First-principles data

Formula, Symmetry, Case, Functional, Volume [Å³ per atom]
Ni2TeSe6, No. 162, -, DFT (PBEsol), 19.7
SnCl3Br, Pmn21, at 0.5 GPa, HSE06+D3, 33.6
VAu4, No. 12, +3% (100) biaxial strain, MACE-MPA-0 (machine-learned potential), 17.6
Sr2PtCu, P63/mmc, -, r2SCAN meta-GGA, 32.1